When Mg on Si's site next to N on O's site in α-quartz SiO2 in P3221 (charge -1, spin 1, about C1 symmetry) is calculated with DD-PBE0 on HSE06 geometries (remark: such values missed their lab check; not corrected for spin contamination; values under 150 MHz may be the supercell's), the axial ZFS DSS from the spin-spin interaction alone is 51623 MHz and the absolute value of the rhombic ZFS parameter E (spin-spin part) is 43 MHz.

When C on Si's site next to a vacancy of Si in 4H-SiC in P63mc (4H polytype, charge -1, spin 3/2, on the hexagonal site of Si and the quasi-cubic site of Si, about Cs symmetry) is calculated with HSE06 (remark: such values missed their lab check; not corrected for spin contamination; values under 150 MHz may be the supercell's; D's sign means little), the axial ZFS DSS from the spin-spin interaction alone is 378 MHz and the absolute value of the rhombic ZFS parameter E (spin-spin part) is 123 MHz.